compound; space group; functional; reflectance (λ = 450 nm) [%]; reflectance (λ = 550 nm) [%]; reflectance (λ = 633 nm) [%]; reflectance (λ = 650 nm) [%]
IrRhTi4; C2/m, no. 12; r²SCAN; 56; 62; 59; 58